Crystal	Case	Method	Remark	Result
pristine GaN(10-10) after adsorption of 3.0 HF/nm²	reaction HF(g) → HF(surface, split or whole), 0.99 nm² slab cell	rev-vdW-DF2//r2SCAN+rVV10	not checked against measurements	average reaction energy from zero to this coverage -2.62 eV; ΔE<sub>r</sub> averaged over the coverage interval starting at 2.0 nm⁻² and ending at this coverage -2.36 eV
isolated system of one neutral iron atom and one neutral mercury atom	stationary Hg atom bombarded by Fe at the stated lab energy, classical treatment, repulsive wall only, lowest state found	scalar-relativistic r2SCAN	not checked against measurements	nuclear stopping cross section per target atom at a projectile energy of 128 eV 201 eV Å²; nuclear stopping cross section per target atom at a projectile energy of 384 eV 376 eV Å²; nuclear stopping cross section per target atom at a projectile energy of 1278 eV 706 eV Å²; nuclear stopping cross section per target atom at a projectile energy of 3835 eV 1180 eV Å²
fluorinated (-111) face of monoclinic-phase HfO<sub>2</sub> carrying 18.3 fluorine atoms per square nanometer	surface Hf atom (bonded to 4 F and 4 O; 2.2 Å below the adsorbate-free surface's top heavy atom) beside intact adsorbed acetic acid, coverage = 0.76/nm2	PBEsol ΔSCF on r2SCAN+rVV10 geometries	its lab check passed, but had no case like this; the surface is metastable, as it has a lower form; its calibration, in a metal, may not carry over; a bond of the surface opens; less sure for a transition metal in a compound	E<sub>B</sub>(Hf 4f7/2) (adsorbate-free surface E<sub>vac</sub> = 0, calibrated to one experimental line) 24.17 eV
formation of NH<sub>2</sub>Br and InBrCl<sub>2</sub>(H<sub>2</sub>O) from Br<sub>2</sub> and InCl<sub>2</sub>(NH<sub>2</sub>)(H<sub>2</sub>O) in aqueous solution	1 M undissociated species in pure water, implicit solvent only	r2SCAN-D4/SMD//B3LYP-D4	checked against only a few measurements	Gibbs free energy change for the reaction at 25 °C -5.4 kJ/mol